Calculated properties

r²SCAN with HSE06 band edges gives the H interstitial in ordered Ga$_{0.25}$Al$_{0.75}$P [P-43m, cubic] (in the growth environment that most promotes this defect) a formation energy with Fermi level at valence band top (charge +1) of 0.91 eV, a formation energy with Fermi level at valence band top (charge 0) of 2.75 eV and a formation energy with Fermi level at valence band top (charge -1) of 3.57 eV.